compound	symmetry	theory	remark	calculated energy band gap [eV]
GaSCl	Amm2, #38	DFT (LDA)	doubtful: it relaxed to a cell whose proportions differ from the given one's by over 8%	2.0